At the r²SCAN level, Y2Rh2Ir3B4 (space group Fmmm) shows a bulk modulus of 219 GPa.

At the r²SCAN level, Mg3PdAl3Si2 (space group P-62m) shows a bulk modulus of 89 GPa.

According to r²SCAN, Ti3SnO8 (space group Immm) has a bulk modulus of 228 GPa.

According to r²SCAN, Sr5Mg4Ga4 (space group I4/m) has a bulk modulus of 32 GPa.

According to r²SCAN, WIrZn (space group P4/nmm) has a bulk modulus of 215 GPa.

At the r²SCAN level, Zr6AgAs2 (space group P-62m) shows a bulk modulus of 125 GPa.

According to r²SCAN, barium pyrovanadate (Ba2V2O7) (space group P-1) has a bulk modulus of 47 GPa.

At the r²SCAN level, Ca2Pd3CuGe4 (space group P-4m2) shows a bulk modulus of 96 GPa.

According to r2SCAN+rVV10, Ca3La5Te8 (space group R-3m) has a bulk modulus of 53 GPa.

According to r²SCAN, Mg2Ni3Zn (space group R-3m) has a bulk modulus of 122 GPa.

According to r2SCAN+rVV10, Ba2Y2Bi2S (space group I4/mmm) has a bulk modulus of 45 GPa.

At the r²SCAN level, NiPd2Te2 (space group Ibam) shows a bulk modulus of 97 GPa.

According to r²SCAN, Zr6In2C (space group P4/mmm) has a bulk modulus of 112 GPa.

According to r²SCAN, ZrMnAs (space group P-62m) has a bulk modulus of 128 GPa.

At the r²SCAN level, Sc5Ir4Cu (space group P4/mmm) shows a bulk modulus of 154 GPa.

At the r²SCAN level, ScPd4Ag (space group C2/m) shows a bulk modulus of 150 GPa.

According to r²SCAN, orthopyroxene magnesium metagermanate has a bulk modulus of 118 GPa. In experiments on MgGeO3 (ilmenite, R-3), the bulk modulus is 195 GPa (powder, isothermal, diamond anvil cell XRD).

At the r²SCAN level, Sc5Te2 (space group Cmcm) shows a bulk modulus of 70 GPa.

According to r²SCAN, Ta3VRu (space group C2/m) has a bulk modulus of 223 GPa.

At the r²SCAN level, CaPdIn3 (space group I4mm) shows a bulk modulus of 60 GPa.

At the r²SCAN level, YPd12Bi3 (space group P4/mmm) shows a bulk modulus of 140 GPa.

According to r2SCAN+rVV10, Tb7MnI12 (space group R-3) has a bulk modulus of 22 GPa.

At the r²SCAN level, CaRuCuSi2 (space group I-4m2) shows a bulk modulus of 116 GPa.

According to r²SCAN, ThCr2Si2-type SrCo2Si2 (space group I4/mmm) has a bulk modulus of 82 GPa.